First-principles data

At the DFT-PBEsol level, the point defect Zr_Hf in HfCo4Al3 [P4/mmm, #123] (1 in 4) shows a DOS within ~0.4 eV of EF of 0.595 states/eV per atom, a spin polarization near EF of 11.02 %, a total magnetization of the cell of 2.65 Bohr magnetons and a highest spin magnetic moment among all atomic sites of 0.195 Bohr magnetons.
At the DFT-r2SCAN level, the point defect P_Se (site 1 of 2) in Mg3Se2Te [Cc, #9] (1 in 16) shows a total magnetization of the cell of 1 Bohr magnetons and a highest spin magnetic moment among all atomic sites of 0.448 Bohr magnetons.
At the PBEsol+DMFT level, MnFe9CoPt [P4mm, #99] shows a largest lasting magnetic moment of any d shell in the paramagnetic regime of 3.017 Bohr magnetons and an instantaneous d-shell moment (maximum over sites) of 3.344 Bohr magnetons.
At the MACE-MPA-0 (machine-learned potential) level, VPdAu [I4mm, #107] (remark: without LO-TO splitting) shows a top zone-centre optical mode of 204 1/cm.